{"compound": "ScSeS(001) surface", "space_group": "Pnma", "method": "r2SCAN+rVV10", "surface energy γ [J m⁻²]": 0.2}
{"compound": "TiGaLaSrO6(01-15) surface", "space_group": "R3", "system": "another termination", "method": "r²SCAN", "surface energy γ [J m⁻²]": 1.3}